Computed values

| Compound | Space group | Method | Result |
|---|---|---|---|
| La3Ni2PdSn3 | P-62m, hexagonal | r2SCAN | formation enthalpy -0.73 eV atom⁻¹ |
| LaPd4Sn2Sr | P-6m2, hexagonal | r2SCAN | PDOS(EF) of strontium 4d orbitals per eV per atom of Sr 0.33; PDOS(EF) of lanthanum 5d orbitals per eV per atom of La 0.62; PDOS(EF) of lanthanum 4f orbitals per eV per atom of La 0.077; PDOS(EF) of palladium 4d orbitals per eV per atom of Pd 0.27; PDOS(EF) of tin 5s orbitals per eV per atom of Sn 0.031; PDOS(EF) of tin 5p orbitals per eV per atom of Sn 0.81 |
| Rb2InAcCl6 | P21/c | r2SCAN+rVV10 | average Bader charge of Rb 0.87 e; average Bader charge of In 0.81 e; average Bader charge of Ac 2.24 e; average Bader charge of Cl -0.80 e |
| BiLa6Se3Sn2 | C2/m, monoclinic | r2SCAN+rVV10 | electronic density of states N(EF) with SO coupling 0.27 per eV per atom |
| CaLaMnNbO6 | Pc, monoclinic | r2SCAN+U | valence-band separation Ev1 − Ev2 within the VBM spin channel 0.00 eV |
| Ce2K3LaSe6 | C2/m, monoclinic | HSE06 | calculated minimum direct band gap 3.21 eV |
| Cl6InPaTl | P-31c, trigonal | r2SCAN+rVV10 | E_above_hull 36 meV atom⁻¹; E_coh 3.94 eV atom⁻¹; crystallographic density Dx 4.16 g/cm^3; formation energy with SOC -1.724 eV atom⁻¹ |
| Y8Pt3Se4S | R-3m | r2SCAN | average imaginary part of the interband relative permittivity (800–2500 nm) 17 |
| CuInSTe2Zr | Cmcm, orthorhombic | r2SCAN | modulus of hydrostatic compression 35.0 GPa |
| InNb6V | Pm-3, cubic | r2SCAN | formation enthalpy -0.04 eV atom⁻¹ |
| GaSnSr4 | C2/c, monoclinic | r2SCAN | average Bader charge of Sr 1.23 e; average Bader charge of Ga -2.29 e; average Bader charge of Sn -2.63 e |
| NbPdPt2 | Pmmn, orthorhombic | r2SCAN | interband imaginary permittivity ε″ at 3 eV 30; interband imaginary permittivity ε″ at 5 eV 9.5 |
| K2P2O5F2 | C2/c | r2SCAN shifted to the HSE06 gap | refractive index n (λ → ∞) 1.47; high-frequency dielectric constant ε∞ 2.17; 589 nm refractive index 1.48; birefringence in the long-wavelength limit 0.039; optical anisotropy Δn (589 nm) 0.040; constringence 89 |
| ScTi2Zn3 | P4/mmm | r2SCAN | L* (CIELAB colour) 77; CIELAB a* 1; b* coordinate in CIELAB colour space 2; CIELAB chroma C* 2 |
| BaFr2O6P2 | R-3m, rhombohedral | HSE06 | calculated band gap Eg 5.67 eV |
| C2NNb4Sn | P-6m2, hexagonal | r2SCAN | NN Nb–C separation 2.16 angstrom; NN Nb–N separation 2.33 angstrom; NN Nb–Sn separation 3.03 angstrom |
| Ca2Ge3HfPt4 | P-4m2, tetragonal | r2SCAN | calculated fundamental gap including spin–orbit effects 0.00 eV |
| Ga2RhSr | Cmcm, orthorhombic | r2SCAN | average QTAIM atomic volume of Sr 19.7 Å³; average QTAIM atomic volume of Rh 23.2 Å³; average QTAIM atomic volume of Ga 21.0 Å³ |
| Fe6Ge2Si | P-62m, hexagonal | r2SCAN | interband imaginary permittivity ε″ at 0.5 eV 38; interband imaginary permittivity ε″ at 0.75 eV 40; interband imaginary permittivity ε″ at 1 eV 51; interband imaginary permittivity ε″ at 1.25 eV 41; interband imaginary permittivity ε″ at 1.5 eV 34; interband imaginary permittivity ε″ at 2 eV 26 |
| Cl13LiMo6 | P-1, triclinic | r2SCAN+U | average QTAIM atomic volume of Li 3.9 Å³; average QTAIM atomic volume of Mo 13.2 Å³; average QTAIM atomic volume of Cl 30.3 Å³ |
| Ga5La5Zn2 | C2/m, monoclinic | r2SCAN | L* (CIELAB colour) 78; CIELAB a* -1; b* coordinate in CIELAB colour space 1; CIELAB chroma C* 1 |
| BiIrO6Y | P-31c, trigonal | r2SCAN | Pugh's ratio B/G 2.12; speed of longitudinal sound waves 4.97 km/s; transverse wave speed cT 2.67 km/s; average sound speed v_avg 2.98 km/s; ΘD 369 K; κL,min 0.99 W m⁻¹ K⁻¹ |
| Ni2SnZn | Fm-3m, cubic | r2SCAN | shear modulus of elasticity 41.1 GPa; modulus of elasticity 113 GPa; transverse contraction ratio 0.38; crystallographic density Dx 9.33 g/cm^3; modulus of hydrostatic compression 156 GPa; universal anisotropy index A^U 3.7 |
| LaYMg17 | R3m | r2SCAN | shear modulus of elasticity 31.4 GPa; modulus of elasticity 74.9 GPa; transverse contraction ratio 0.19; crystallographic density Dx 2.30 g/cm^3; modulus of hydrostatic compression 40.6 GPa; universal anisotropy index A^U 0.03 |